Simulation summary

r²SCAN predicts that ordered Zr$_{0.75}$Ti$_{0.25}$O$_{2}$ [I$\bar{4}$2m, tetragonal] has a contribution of {001} to the surface area of the equilibrium crystal shape (ECS) of 8.3 %.